Computed values

F/a-HfO2 at 6.7 F atoms nm⁻², surface Hf atom (bonded to 5 O and F, and to N of the adsorbate; 3.3 Å below the adsorbate-free surface's top heavy atom) beside intact adsorbed Hf(NMe2)4, coverage 0.84 × 10¹⁴ cm⁻² / r²SCAN ΔSCF on r²SCAN+rVV10 geometries (remark: its lab check passed, but had no case like this; one small patch, and a learned potential made the glass; the surface is metastable, as it has a lower form; its calibration, in a metal, may not carry over; less sure for a transition metal in a compound) / core-level Hf 4f7/2 binding energy (from the vacuum level of the adsorbate-free surface, calibrated to one measured line): 22.29 eV